An O atom (bonded to 2 Ga and 1 Zn at 1.77 to 2.14 Å) in amorphous gallium zinc oxide with an atomic Ga:Zn ratio of 1:1 (sample 4, generated by quenching, no defect introduced) was studied in HSE06 on r2SCAN geometries (remark: such values missed their lab check; a learned potential made the glass), where its quadrupole coupling C_Q of ¹⁷O equals -5.20 MHz.
gallium antimonide (F-43m) (tensile axis ∥ [210], all other σ_ij = 0) was studied in r2SCAN, where its distance between the Ga-Sb neighbours that the load stretches most (at 27.5% tensile strain) equals 2.932 Å.